According to PBEsol, BaMgZn2Ga2 in P-3m1 (remark: without LO-TO splitting) has a top zone-centre optical mode of 212 cm-1. At the r2SCAN+D3(BJ) level, a neutral Ga-on-Sc antisite defect (8-fold site) in rhombohedral Sc$_{4}$PdCu$_{2}$Ga in R-3m, No. 166 (32-atom simulation cell) shows a D(E) averaged from about 0.4 eV below to about 0.4 eV above E$_{F}$ of 0.627 states/eV per atom.